DFT results

Task: estimate the r2SCAN+U result for P2-NaCoO$_2$ [#194] (temperature: 300).
Answer: r2SCAN+U Boltzmann-transport lattice thermal conductivity κ$_l$ along the highest-κ direction at 300 K 53.67 W/m-K, smallest principal value of the r2SCAN+U lattice thermal conductivity tensor at 300 K 12.68 W/m-K, r2SCAN+U anisotropy ratio (max/min) of the lattice thermal conductivity at 300 K 4.2, directionally averaged isotopically pure lattice thermal conductivity κ$_{lat}$ at 300 K from the Boltzmann transport equation with r²SCAN+U 40.04 W/m-K, r2SCAN+U average phonon linewidth-to-frequency ratio at 300 K 0.8 % and r2SCAN+U BTE 4ph share of heat-carrying phonon scattering at T = 300 K 9 %

Task: estimate the r2SCAN+U result for Sm$_2$CoAlO$_6$ [#14].
Answer: r2SCAN+U Boltzmann-transport lattice thermal conductivity κ$_l$ along the highest-κ direction at 300 K 8.29 W/m-K, Λ$_{50}$ (r2SCAN+U phonon BTE, 300 K) 92.4 nm and directionally averaged isotopically pure lattice thermal conductivity κ$_{lat}$ at 300 K from the Boltzmann transport equation with r²SCAN+U 7.68 W/m-K